Simulation summary

Within r²SCAN+rVV10, Ba2InSbTe5 [Cmc21] is found to have an E_form of -1.13 eV/atom.
Within r²SCAN, Nb2Mo2AlC3 [P63/mmc] is found to have an E_form of -0.42 eV/atom.
Within r²SCAN, F₆PbTi [R3̄m, No. 166] is found to have an E_form of -3.28 eV/atom.
Within r²SCAN+rVV10, CaCl₆Ru [C2/m, No. 12] is found to have an E_form of -1.47 eV/atom.
Within r²SCAN, Co₄La₃Ni₂ [C2/m, No. 12] is found to have an E_form of -0.04 eV/atom.
Within r²SCAN, HfZr3Zn2 [P4/mmm] is found to have an E_form of -0.20 eV/atom.
Sr2Ca3Ga4 [P21/c] was studied in r²SCAN, where its E_form equals -0.45 eV/atom.
Within r²SCAN, Au₂La₅ [C2/c, No. 15] is found to have an E_form of -0.52 eV/atom.
Within r²SCAN, BaAuIn4 [Cmcm] is found to have an E_form of -0.49 eV/atom.
Within r²SCAN, Al₃La₁₂Y [P4/mmm, No. 123] is found to have an E_form of -0.14 eV/atom.
AlCu₂FeO₇Sr₂ [Ima2, No. 46] was studied in r²SCAN+U, where its E_form equals -2.17 eV/atom.
Within r²SCAN+rVV10, CsErCdSe3 [Cmcm] is found to have an E_form of -1.60 eV/atom.
Within r²SCAN, Pt₂Rh [P3̄m1, No. 164] is found to have an E_form of -0.01 eV/atom.
Within r²SCAN, Cu3Zn5 [P4/mmm] is found to have an E_form of -0.08 eV/atom.
Ca2FeCrO5 [Pnma] was studied in r²SCAN+U, where its E_form equals -2.63 eV/atom.
MnAm6Si2S14 [P3] was studied in r²SCAN, where its E_form equals -1.63 eV/atom.
Within r²SCAN, AuClIn₂S₃ [R3̄m, No. 166] is found to have an E_form of -0.71 eV/atom.
AlBr₅Rb₂ [I4mm, No. 107] was studied in r²SCAN+rVV10, where its E_form equals -1.65 eV/atom.
Within r²SCAN+rVV10, RbAgMg2Br6 [C2/c] is found to have an E_form of -1.42 eV/atom.
Within r²SCAN, CaGaMg₂ [Cmcm, No. 63] is found to have an E_form of -0.30 eV/atom.
LiSiF5 [C2/c] was studied in r²SCAN, where its E_form equals -3.34 eV/atom.
Ge₃La₂Ru [Fmmm, No. 69] was studied in r²SCAN, where its E_form equals -0.76 eV/atom.
Within r²SCAN+rVV10, Rb3NaCe2Te6 [C2/m] is found to have an E_form of -1.38 eV/atom.
NpPO4 [P21/c] was studied in r²SCAN, where its E_form equals -3.11 eV/atom.
Within r²SCAN, CrPd₁₄Sn [P4/mmm, No. 123] is found to have an E_form of -0.16 eV/atom.
Within r²SCAN, PdAu3In [Cmcm] is found to have an E_form of -0.25 eV/atom.
Within r²SCAN, BaRh2AsP [I4mm] is found to have an E_form of -1.02 eV/atom.
Within r²SCAN, Gd2(CN2)NI [Cmmm] is found to have an E_form of -1.32 eV/atom.
EuO₆PbZr₂ [Imm2, No. 44] was studied in r²SCAN, where its E_form equals -3.13 eV/atom.
CrCsP₂Se₇ [C2, No. 5] was studied in r²SCAN+rVV10, where its E_form equals -0.55 eV/atom.
Within r²SCAN, PdRhScZn [F4̄3m, No. 216] is found to have an E_form of -0.83 eV/atom.
Within r²SCAN, Ba3CaMg4 [P4/mmm] is found to have an E_form of -0.05 eV/atom.